HSE12 predicts that AlCd<sub>2</sub>AgSe<sub>4</sub> (Amm2, No. 38) has a computed energy band gap of 0.6 eV. DFT (PBEsol) predicts that RuUB<sub>4</sub> (Cmmm, No. 65) (remark: doubtful: the average over energy may be far from the value at the Fermi level itself, and can even change the other way) has an average DOS within approximately ±0.4 eV of the Fermi level of 0.907 states/eV per atom.